DFT results

Q: What does r2SCAN give for a neutral W vacancy (10-fold site) in W2B3 (space group Imm2, #44) (cell size N_atoms = 25)?
A: The density of states within about 0.4 eV of the Fermi level is 0.225 states/eV per atom.

Task: estimate the r2SCAN result for LaPdPb (space group P-62m, #189).
Answer: lattice constant a 7.856 Å, lattice constant c 4.219 Å, density 9.999 g/cm³, mean distance to the nearest neighbour 3.010 Å and shortest distance between two atoms 2.901 Å

Task: estimate the PBEsol result for HfCoSi2 (space group Cmcm).
Answer: energy of formation -0.7 eV per atom

Task: estimate the r2SCAN+D3(BJ)-ATM result for the (110) surface of TaMoO4 (space group I41md) (9.7 Å film).
Answer: work function 5.2 eV